Simulation summary

Task: estimate the HSE06@PBE result for B2 CsAu (at 4 GPa).
Answer: computed lowest direct bandgap 1.190 eV

Task: estimate the GW (G0W0 from PBEsol) result for InAlO3 (space group R3m, rhombohedral).
Answer: computed electronic band gap 3.98 eV

Task: estimate the DFT (LDA) result for ZrMoN2 (space group C2/m, monoclinic) (+0.8% biaxial strain in the (001) plane) (remark: doubtful: the average over energy may be far from the value at the Fermi level itself, and can even change the other way).
Answer: near-Fermi-level density of states (DOS, window half-width ≈ 0.4 eV) 0.393 states/eV per atom

Q: What does DFT-PBEsol give for KAlF4 (space group Cmmm, orthorhombic)?
A: The CBM effective mass is 0.57 mₑ.